First-principles data

DFT (r2SCAN) run on ZnO (Pm-3n), neutral O vacancy, 24-atom cell finished: median optical transition energy E_med = 5.949 eV
DFT (LDA) run on GaZn3Cu (Cmcm, No. 63), (100) slab, 8.6 Å thick film finished: E_vac − EF = 4.79 eV
DFT-PBEsol run on Hf6B3N2 (C2/m, No. 12) finished: N(E) within ~0.4 eV of EF = 0.389 states/eV per atom
sX-LDA run on AuI (C2/m, No. 12), nanosheet, 2 ML finished: ionisation energy = 6.04 eV
DFT (r2SCAN) run on SnGeBi4Te8, Sb substituting for Bi (site 1 of 2) in a sheet, 12.5% Sb finished: ionisation energy = 5.08 eV
hybrid DFT (HSE06) run on SnAgFrCl2F4 (C2, No. 5) finished: arithmetic mean of the Voigt and Reuss shear moduli = 5.43 GPa, Young's modulus (Voigt–Reuss–Hill average) = 14.37 GPa, energy relative to the composition-weighted average of FrAgSnF6 and FrAgSnCl6 in their P312 forms = -13.19 meV per atom, VRH Poisson's ratio = 0.323, polycrystalline longitudinal sound velocity = 2.243 km/s, transverse sound velocity vt of the polycrystalline aggregate = 1.148 km/s
r2SCAN+SOC run on B11 AuTi, rhodium-for-gold substitution, substitution level 1/16 (remark: doubtful: it includes the strain energy of another functional's geometry) finished: energy of substitution = -0.09 eV
DFT (r2SCAN) run on ZnCoZr2 (P4/mmm, No. 123), aluminum-for-zinc substitution, substitution level 1/8 finished: N(E) within ~0.4 eV of EF = 0.578 states/eV per atom, net μ_spin per cell = 0.002 Bohr magnetons, highest spin magnetic moment among all atomic sites = 1.619 Bohr magnetons
DFT-PBEsol run on AuKRbAs (Ama2, No. 40) finished: incompressibility = 21 GPa
DFT (LDA) run on Zn5Ni2La, (010)-cut slab, approximately 7 Å thick, indexed in the ordered unit cell, with Hg on the outermost Zn sites (remark: doubtful) finished: N(E) within ~0.2 eV of EF = 0.592 states/eV per atom
r2SCAN+SOC run on Zn2BaSb2 (I4/mmm, No. 139), tellurium-for-antimony substitution, substitution level 1/10 (remark: doubtful: it includes the strain energy of another functional's geometry) finished: energy of substitution = -0.34 eV
DFT (r2SCAN) run on SnPt9Zr2 (P4/mmm, No. 123), neutral antisite tin on the platinum sublattice (site 2 of 4), supercell of 24 atoms finished: N(E) within ~0.4 eV of EF = 0.498 states/eV per atom